[DD-PBE0 on HSE06 geometries] diamond cubic Si [No. 227], complex of a C substitutional and C in an interstitial position, charge 0, spin 1, about D2d symmetry, nucleus: Si with 4 Si at 2.35 to 2.36 Å, 9.24 Å from the atom with the most spin, mean of 8 alike (remark: the isotropic part lacks core polarization): Si-29 contact hyperfine constant = -3.74 MHz, ²⁹Si anisotropic HFCC A_aniso (A∥ = A_iso + 2A_aniso) = -0.10 MHz